Simulation summary

rev-vdW-DF2 gives AlH2(Me-amd) adsorbed on Al/Ni-terminated NiAl(110) (Me-amd: N,N'-dimethylacetamidinate) a shortest adsorbate-to-substrate Al–Ni bond distance of 2.38 Å, a minimum Al(ads)-Al(surf) bond distance of 2.90 Å, a shortest adsorbate-to-substrate H–Ni bond distance of 1.54 Å, an intramolecular Al–N bond length of the adsorbed species of 1.93 Å, a maximum C-N bond length within the adsorbate of 1.45 Å and an intramolecular Al–C bond length of the adsorbed species of 2.35 Å.
rev-vdW-DF2 gives AlH2(N(CH3)3)/Ni(111) a shortest adsorbate-to-substrate Al–Ni bond distance of 2.25 Å, a shortest adsorbate-to-substrate H–Ni bond distance of 1.58 Å, an intramolecular Al–N bond length of the adsorbed species of 2.00 Å, an intramolecular C–N bond length of the adsorbed species of 1.49 Å and an intramolecular Al–H bond length of the adsorbed species of 1.82 Å.